{"compound": "YZr3Pt4Sn3Sb", "space_group": "P-43m", "method": "r2SCAN with independent particles and HSE06's gap, where absorption reaches 1 per μm", "remark": "0.45 eV above the gap", "optical absorption edge taken at α = 1 μm⁻¹ [eV]": 1.76}
{"compound": "YCuO3", "space_group": "Pnma", "method": "r2SCAN+U with independent particles and r2SCAN+U's gap, where absorption reaches 1 per μm", "remark": "by direct transitions alone, 0.16 eV above the indirect gap", "optical absorption edge taken at α = 1 μm⁻¹ [eV]": 1.22}
{"compound": "Ga2Ti6O13", "space_group": "C2/m", "method": "r2SCAN with independent particles and HSE06's gap, where absorption reaches 1 per μm", "remark": "by direct transitions alone, 0.13 eV above the indirect gap", "optical absorption edge taken at α = 1 μm⁻¹ [eV]": 2.85}
{"compound": "NdAsSe", "space_group": "Amm2", "system": "gap: HSE06, wavelength: 589, thickness: 500", "method": "r2SCAN+rVV10 with independent particles and HSE06's gap, where absorption reaches 1 per μm", "remark": "0.64 eV above the gap", "optical absorption edge taken at α = 1 μm⁻¹ [eV]": 1.14}